## reaction of the F⁻ anion with Sc(OH)F(H2O)–OSc(OH)2(H2O) (model compound for Sc2O3) that cleaves the Sc–O linkage in water, microsolvated by 3 extra waters, 1 mol/L etchant, metal binds the entering ligand first
r2SCAN-D4/SMD//B3LYP-D4 results
remark: this method missed its lab check; includes the metal's uptake of water; the metal may hold too few waters; forms with a further bridge, which can be much lower, were left out
Gibbs free energy of association of the separated reactants into the reactant complex at 25 °C: -63.9 kJ mol⁻¹
free energy of the Sc–F bond-forming transition state TS1 relative to the isolated reactants at 25 °C: -31.3 kJ mol⁻¹
intermediate free energy referenced to the free reactants (bond not yet broken, entering group other than water bonded to the metal, 25 °C): -90.5 kJ mol⁻¹
free energy of the second transition state (Sc–O bond breaking) relative to the isolated reactants at 25 °C: -46.5 kJ mol⁻¹
free energy of the product complex with respect to the isolated reactants at 25 °C: -65.7 kJ mol⁻¹

## aqueous cleavage of the Si-Cl bond of Si(OSiH3)(OH)2-Cl (a cluster model of SiO2 with leftover Cl) by water, direct mechanism in pure water, no adduct, 3 extra explicit H2O
DLPNO-CCSD(T)/CBS//B3LYP-D4 plus ωB97M-V/SMD solvation results
remark: this method missed its lab check
Gibbs free energy of association of the separated reactants into the reactant complex at 25 °C: 10.3 kJ mol⁻¹
ΔG(separated reactants → TS, 25 °C) for concerted Si–O formation, Si–Cl cleavage and H transfer: 45.8 kJ mol⁻¹
free energy of the product complex with respect to the isolated reactants at 25 °C: -13.8 kJ mol⁻¹

## splitting of the silicon model compound Si(SiH3)2(OH)-SiH3 at the Si-Si bond by the HF2⁻ anion in water, with 2 extra explicit water molecules and 1 M etchant, via an associative route
r2SCAN-D4/SMD//B3LYP-D4 results
remark: this method missed its lab check
Gibbs free energy of association of the separated reactants into the reactant complex at 25 °C: 14.3 kJ mol⁻¹
Gibbs free energy of the first transition state (Si-F bond formation and 2 H transfers) relative to the separated reactants at 25 °C: 50.9 kJ mol⁻¹
relative Gibbs energy of intermediate 1 (adduct, 25 °C, separated reactants = 0): 38.9 kJ mol⁻¹
G_rel of the second TS (Si–Si bond rupture, 25 °C, zero at the isolated reactants): 77.2 kJ mol⁻¹
ΔG(IM2) relative to isolated reactants (bond cleaved, new group on central atom, T = 25 °C): 68.3 kJ mol⁻¹
free energy of the product complex with respect to the isolated reactants at 25 °C: -80.5 kJ mol⁻¹

## reaction of the F⁻ anion with SiF3–OSi(OH)3 (model compound for SiO2) that cleaves the Si–O linkage in water, with 3 extra explicit water molecules and 1 M etchant, via an associative route
PBE0-D3(BJ)/SMD//B3LYP-D4 results
remark: this method missed its lab check
Gibbs free energy of association of the separated reactants into the reactant complex at 25 °C: 12.8 kJ mol⁻¹
relative Gibbs energy of intermediate 1 (adduct, 25 °C, separated reactants = 0): -38.9 kJ mol⁻¹
G(TS2) − ΣG(isolated reactants) for the Si–O bond-forming step at 25 °C: -7.4 kJ mol⁻¹
Gibbs free energy of the second intermediate (adduct) relative to the separated reactants at 25 °C: -23.0 kJ mol⁻¹
ΔG(TS3, 3 H transfers) vs. separated reactants at 25 °C: 4.0 kJ mol⁻¹
Gibbs free energy change for forming the third intermediate (adduct) from the isolated reactants at 25 °C: -4.4 kJ mol⁻¹

## reaction of the F⁻ anion with Si(OSiH3)3–OH (model compound for SiO2) that cleaves the Si–O linkage in water, with 3 extra explicit water molecules and 1 M etchant, via an associative route
PBE0-D3(BJ)/SMD//B3LYP-D4 results
remark: this method missed its lab check
Gibbs free energy of association of the separated reactants into the reactant complex at 25 °C: 19.6 kJ mol⁻¹
free energy of the Si–F bond-forming transition state TS1 relative to the isolated reactants at 25 °C: 53.0 kJ mol⁻¹
Gibbs free energy of the intermediate (adduct) relative to the separated reactants at 25 °C: 35.4 kJ mol⁻¹
Gibbs free energy ΔG at 25 °C of the second transition state, in which the Si–O bond breaks and H is transferred, referenced to infinitely separated reactants: 92.2 kJ mol⁻¹
free energy of the product complex with respect to the isolated reactants at 25 °C: 31.0 kJ mol⁻¹

## wet-etch step in which aqueous OH⁻ breaks the Ga-N bond of the GaN cluster model Ga(OH)2(H2O)-NH2, reactants plus 3 explicit H2O, etchant conc. 1 M, hydrolysis route
LC-ωPBE-D3(BJ)/SMD//B3LYP-D4 results
remark: this method missed its lab check; includes the metal's uptake of water; the metal may hold too few waters
Gibbs free energy of association of the separated reactants into the reactant complex at 25 °C: 7.5 kJ mol⁻¹
Gibbs energy of the activated complex for gallium–nitrogen bond rupture minus that of the isolated reactants at 25 °C: 10.8 kJ mol⁻¹
free energy of the product complex with respect to the isolated reactants at 25 °C: 0.5 kJ mol⁻¹

## aqueous oxidation of the Si-H bond of Si(OSiH3)3-H (a cluster model of silicon's native oxide) by H2O2 with NH3, microsolvated by 3 additional waters, 1 M etchant with its components preassociated, oxidation via a stepwise route
LC-ωPBE-D3(BJ)/SMD//B3LYP-D4 results
remark: this method missed its lab check
Gibbs free energy of association of the separated reactants into the reactant complex at 25 °C: 38.5 kJ mol⁻¹
free energy of the Si–O bond-forming transition state TS1 relative to the isolated reactants at 25 °C: 64.4 kJ mol⁻¹
Gibbs free energy of the intermediate (adduct) relative to the separated reactants at 25 °C: 35.9 kJ mol⁻¹
ΔG‡ of TS2 measured from the separated reactants at 25 °C (H–O formation with Si–H and O–O scission): 109.7 kJ mol⁻¹
free energy of the product complex with respect to the isolated reactants at 25 °C: -437.5 kJ mol⁻¹

## aqueous cleavage of the Si-F bond of Si(OH)3-F by HO2⁻ (keeping its O-O bond), with 3 extra explicit water molecules and 1 M etchant, via an associative route
ωB97M-V/SMD//B3LYP-D4 results
remark: this method missed its lab check
Gibbs free energy of association of the separated reactants into the reactant complex at 25 °C: -20.8 kJ mol⁻¹
free energy of the Si–O bond-forming transition state TS1 relative to the isolated reactants at 25 °C: 10.2 kJ mol⁻¹
Gibbs free energy of the intermediate (adduct) relative to the separated reactants at 25 °C: -21.6 kJ mol⁻¹
free energy of the second transition state (Si–F bond breaking) relative to the isolated reactants at 25 °C: 6.5 kJ mol⁻¹
free energy of the product complex with respect to the isolated reactants at 25 °C: -16.9 kJ mol⁻¹